First-principles data

## hydroxylated β-Ga₂O₃(010) surface (5.8 terminal OH nm⁻², 5.8 bridging OH nm⁻²), reaction O-SnI3* + H2O → O-SnI2(OH)* + HI (co-reactant's ligand exchange; following O-H* + SnI4 → O-SnI3* + HI; the grafted Sn is bonded to one O and two OH of the surface), 1.37 nm² slab cell
r2SCAN+rVV10 results
formed Sn-O bond length in the final state (FS): 2.13 Å